Calculations on Mg2AuIn8 (space group P4/mmm) with DFT (r2SCAN) yield an energy width ΔE of the hyperbolic window of 0.00 eV and an average interband contribution to Im(ε) in the 800–2500 nm range of 77.

With r2SCAN+rVV10, we obtain for Sr6IrPt (space group Amm2) a product of resistivity and electron mean free path along the least favourable axis of 49.1 ×10⁻¹⁶ Ω m².

Calculations on the 119Sn Mössbauer spectrum of Tl2BaSnSe4 (space group I-42m) with r2SCAN+rVV10 yield a chemical isomer shift of tin relative to SnO2 or CaSnO3 of 1.56 mm/s, a QS(Sn) of -0.03 mm/s, a Sn-site Vzz of 0.34 ×10²¹ V/m² and a Sn quadrupolar asymmetry parameter ηQ of 0.00.

With hybrid DFT (HSE06), we obtain for YPd6Sb (space group P4/mmm) a bandgap calculated with spin–orbit coupling (SOC) of 0.00 eV.

When Al2Se3 (defect wurtzite, P63mc) is measured, the band gap is 3.1 eV (300 K). When Al2Se3 (wurtzite, P63mc) is measured, the band gap is 3.1 eV (298 K). With hybrid DFT (HSE06), we obtain for aluminum selenide (space group P2_1/c) a calculated minimum direct energy gap of 3.47 eV and a bandgap calculated with spin–orbit coupling (SOC) of 3.46 eV.

With r2SCAN+rVV10, we obtain for (NH4)2CrO4 (space group C2/m) a ΔE(VB1–VB2) of 0.07 eV.

With DFT (r2SCAN), we obtain for Y3PtAl3Si2 (space group P-62m) a C11 of 161 GPa, a C12 of 69.8 GPa, a C13 of 68.2 GPa, a C33 of 208 GPa and a C44 of 100 GPa.

With hybrid DFT (HSE06), we obtain for CaPbMnCl6 (space group P-31c) a size of the largest magnetic moment inside any manganese atomic sphere of 4.50 μB.

Calculations on RbTcHCl6 (space group P1) with r2SCAN+rVV10 yield an average spin moment per Tc atom including induced moments of 3 μB.

Calculations on TiNi4Pt3 (space group I4/mmm) with DFT (r2SCAN) yield a volume-normalised absorption cross-section of a small spherical particle in water over 400–700 nm of 10 μm²/μm³ and a volume-normalised absorption cross-section of a small spherical particle in water over 700–1350 nm of 2.9 μm²/μm³.

When PuMn2 (Cu2Mg type, Fd-3m) is measured, the density is 11.95 g/cm³ (X-ray). Calculations on PuMn2 (space group R-3m) with DFT (r2SCAN) yield a shear modulus G of 49.5 GPa, a Young's modulus (Y) of 117 GPa, a Poisson's ratio (μ) of 0.18, a mass density of 10.8 g/cm³, a bulk modulus of 60.8 GPa and an A^U of 0.20.

Calculations on Sr3Ce2ZrN6 (space group C2/m) with DFT (r2SCAN) yield a ΔE(VB1–VB2) of 0.04 eV.